First-principles data

orthorhombic Sc4NS3 (Cmmm) was studied in r²SCAN, where its volume equals 16.1 Å³/atom.
cooperite (platinum(II) sulfide) was studied in r²SCAN, where its mean Bader basin volume (Pt) equals 20.5 Å³ and its mean Bader basin volume (S) equals 16.8 Å³.
C18H15Br2NO2 (Pc) was studied in HSE, where its calculated least direct gap equals 3.12 eV and its calculated band gap with spin-orbit coupling equals 3.05 eV.
Within r²SCAN, rhombohedral Mg3Pd4Ag (R-3m) is found to have a resistivity times mean free path along worst axis of 11.3 ×10⁻¹⁶ Ω m².
orthorhombic C8H6N2O3S (P212121) was studied in r2SCAN+rVV10, where its mean Bader basin volume (C) equals 10.2 Å³, its mean Bader basin volume (H) equals 5.5 Å³, its mean Bader basin volume (O) equals 16.2 Å³, its mean Bader basin volume (N) equals 13.9 Å³ and its mean Bader basin volume (S) equals 14.2 Å³.
Within r²SCAN, orthorhombic La2Rh2AuSi3 (Amm2) is found to have a resistivity times mean free path along worst axis of 21.1 ×10⁻¹⁶ Ω m².
Within r2SCAN+rVV10, monoclinic RbAcTiS4 (P21/m) is found to have a mean electron mass of 2.30 m_e.
rhombohedral Sc3Pt2 (R-3) was studied in r²SCAN, where its reflectance (450 nm) equals 40 %, its reflectance (550 nm) equals 51 %, its reflectance (633 nm) equals 57 % and its reflectance (650 nm) equals 58 %.